With AM05, we obtain for monoclinic Li2CdTi6C3 [No. 8] (remark: doubtful: it includes the strain energy of another functional's geometry) an E_form of -0.5 eV per atom.
Calculations on orthorhombic Cd3SnS2Se2 [No. 65] with r2SCAN yield an E_form of -0.6 eV per atom.